Computed values

According to RPBE//rev-vdW-DF2, the reaction iPr-amd* + CH3CH2OH* → HiPr-amd* + CH3CH2O* on Cu(111) (HiPr-amd: N,N'-diisopropylacetamidine, iPr-amd: N,N'-diisopropylacetamidinate) (remark: not checked against measurements) has an energy change of the surface reaction, each species adsorbed on its own of -0.35 eV.
At the r2SCAN+rVV10//rev-vdW-DF2 level, the reaction CH3N(CH2)CH3* → CH3N(CH2)CH2* + H* on Mo(110) (remark: not checked against measurements) shows an energy change of the surface reaction, each species adsorbed on its own of -0.59 eV.
At the optB88-vdW//r2SCAN+rVV10 level, the reaction [C2H5O]* + Ru(EtCp)2 → EtCp* + [C2H5O]Ru(EtCp) (Ru(EtCp)2 = bis(ethylcyclopentadienyl)ruthenium) at a full inhibitor layer of ethanol (bound by EtOH → C2H5O* + ½ H2; 5.7 per nm²) on Ru (0001), bare (A = 1.57 nm² per cell) (remark: not checked against measurements; the separated products may be too high) shows a ΔEr for non-interacting reactants going to non-interacting products of 2.67 eV.
At the rev-vdW-DF2//r2SCAN+rVV10 level, the reaction O-[C6H11]* + Hf(NMe2)4 → O-Hf(NMe2)3* + [C6H11]NMe2 (Hf(NMe2)4 = tetrakis(dimethylamido)hafnium) at a full inhibitor layer of 3-hexyne (bound by hexyne + H* → C6H11*; 2.5 per nm²) on amorphous HfO2 with 6.7×10¹⁴ OH/cm² (A = 1.19 nm² per cell) (remark: not checked against measurements; one patch of a glass that a learned potential made) shows a ΔE_rxn (separated reactants → adsorbed products) of -0.41 eV.
According to r2SCAN+rVV10, the reaction Si-O + HF → Si-F + H-O of one molecule with one Si-O bond in amorphous silicon oxyfluoride (SiOF) whose F atomic fraction is 7% (represented by Si36F8O68) (one site picked for a low-lying product, d(Si–O) = 1.63 Å, ∠Si–O–Si = 123°, attacked Si bound to 4 O, leaving O to 2 Si) (remark: this method missed its lab check on reaction energies; the glass is a bond-switching model) has an E(product) − E(empty glass) − E(free molecule) of -0.70 eV.
According to optB88-vdW//r2SCAN+rVV10, the reaction MoCl5 → MoCl4* + Cl* (opening one of the surface's Si-O bonds) on dried amorphous SiO2 with 1.4 × 10¹⁴ free OH/cm² and strained, exposed surface Si (A = 1.45 nm² per cell) (remark: not checked against measurements; one patch of a glass that a learned potential made; the slab has a lower form) has a ΔE_rxn (separated reactants → adsorbed products) of -3.00 eV.
According to RPBE//rev-vdW-DF2, H elimination from adsorbed cyclo[CH2CH2CH2CH2CH2CH] to adsorbed cyclo[CH2CH2CH2CH2CHCH] plus adsorbed H on the Al-terminated RuAl(100) surface (remark: not checked against measurements) has an energy change of the surface reaction, each species adsorbed on its own of 0.65 eV.
At the optB88-vdW//rev-vdW-DF2 level, the reaction Mo((CH3)3CN)* → Mo(CH3C(CH2)(CH3)N)* + H* on Si-terminated tetragonal MoSi2(112) (remark: this method puts whole depositions too far uphill) shows an energy change of the surface reaction, each species adsorbed on its own of -0.12 eV.
At the r2SCAN+rVV10//rev-vdW-DF2 level, the step in which adsorbed CoCl2 and adsorbed H react to give adsorbed CoCl and adsorbed HCl on Co/Si-terminated CoSi2(110) (remark: this method puts whole depositions too far uphill) shows an energy change of the surface reaction, each species adsorbed on its own of 0.31 eV.
At the r2SCAN+rVV10//rev-vdW-DF2 level, the surface reaction CH3Cl_ads → CH3_ads + Cl_ads on single-crystal Ir(111) (remark: not checked against measurements) shows an energy change of the surface reaction, each species adsorbed on its own of -1.14 eV.
At the rev-vdW-DF2 level, the reaction AlH(CH3CH(CH3)O)* → Al(CH3CH(CH3)O)* + H* on Al-terminated Al3Ti(110) (remark: this method puts whole depositions too far uphill) shows an energy change of the surface reaction, each species adsorbed on its own of 0.54 eV.
According to rev-vdW-DF2//r2SCAN+rVV10, the reaction MoCl5 → MoCl4* + Cl* on Cu2O(100) with 5.6 bridging OH per nm² (a model of copper's native oxide) (1.43 nm² cell) (remark: not checked against measurements; the product is barely a minimum) has a ΔE_rxn (separated reactants → adsorbed products) of -1.39 eV.
According to rev-vdW-DF2//r2SCAN+rVV10, the reaction Si-H* + B2H6 → Si-B2H5* + H2 on H-terminated Si(110) (one H per top-layer Si atom) (A = 1.25 nm² per cell) (remark: not checked against measurements) has a ΔEr for non-interacting reactants going to non-interacting products of 0.07 eV.
According to rev-vdW-DF2, MoF6(ads) → MoF5(ads) + F(ads) on Si-terminated Mo3Si(110) (remark: this method puts whole depositions too far uphill) has an energy change of the surface reaction, each species adsorbed on its own of -1.30 eV.
According to ωB97M-V//r2SCAN+rVV10, the reaction H* + H* → H2(g) (recombinative desorption) at two neighbouring top atoms (Ga-H and Ga-H) on H-covered GaN(0001), with one Si atom in the nearest like top site that isn't bonded to the site (H on 3 of every 4 surface atoms, 1.05 nm² slab cell) (remark: not checked against measurements; its electronic state is in doubt) has a reaction energy to the separated products of 2.54 eV and an energy required to desorb the gaseous product of 0.43 eV.
According to HSE06-D3(BJ)//r2SCAN+rVV10, the reaction Mo(C6H6)2 → Mo(C6H6)* + C6H6 at a full inhibitor layer of acetic acid (bound by AcOH + NH2* → C2H3O2* + NH3; 4.3 per nm²), less one molecule per cell, on amorphous Si3N4, surface groups: 4.3 NH2/nm² + 4.3 NH/nm² (A = 1.16 nm² per cell) (remark: not checked against measurements; a structure isn't fully relaxed; its edge-sharing tetrahedra may be unusually reactive; one patch of a glass that a learned potential made; the slab has a lower form) has a ΔE_rxn (separated reactants → adsorbed products) of 0.66 eV and a ΔEr for non-interacting reactants going to non-interacting products of 1.17 eV.
According to RPBE//rev-vdW-DF2, the reaction Ta(NH2)Br* → Ta(NH)Br* + H* on N-terminated ε-TaN(10-11) (remark: this method puts whole depositions too far uphill) has an energy change of the surface reaction, each species adsorbed on its own of -0.99 eV.
At the optB88-vdW//r2SCAN+rVV10 level, the reaction Ru(EtCp)2 → C14H17Ru* + H* (by C-H scission; Ru(EtCp)2 = bis(ethylcyclopentadienyl)ruthenium) at a full inhibitor layer of ethanol (bound by EtOH → C2H5O* + ½ H2; 5.4 per nm²), less one molecule per cell, on bare Co(0001) (1.47 nm² cell) (remark: not checked against measurements; the reference layer relaxed to a lower form) shows a ΔE_rxn (separated reactants → adsorbed products) of 0.09 eV.
At the r2SCAN+rVV10//rev-vdW-DF2 level, the reaction BF2* → BF* + F* on Rh(111) (remark: not checked against measurements; the slab's lower magnetic state isn't used) shows an energy change of the surface reaction, each species adsorbed on its own of 0.32 eV.
At the RPBE//rev-vdW-DF2 level, dissociation of adsorbed CH3NCHC(CH2)O into adsorbed CH3NCC(CH2)O and an adsorbed H atom on Ni-terminated δ-Ni2Si(100) (axes b < a < c) (remark: not checked against measurements) shows an energy change of the surface reaction, each species adsorbed on its own of 0.72 eV.
At the rev-vdW-DF2 level, the reaction SiCH3* → CH3* + Si* on Si-terminated C49-TiSi2(021) (axes a < c < b) (remark: not checked against measurements) shows an energy change of the surface reaction, each species adsorbed on its own of 0.03 eV.
According to rev-vdW-DF2, the reaction H2* + Br* → HBr* + H* on Si-terminated TaSi2(10-12) (remark: not checked against measurements) has an energy change of the surface reaction, each species adsorbed on its own of 0.90 eV.
According to rev-vdW-DF2, Al(CH3)BrCl(ads) → AlBrCl(ads) + CH3(ads) on Al3Ta(110) with Al termination (remark: this method puts whole depositions too far uphill) has an energy change of the surface reaction, each species adsorbed on its own of 0.61 eV.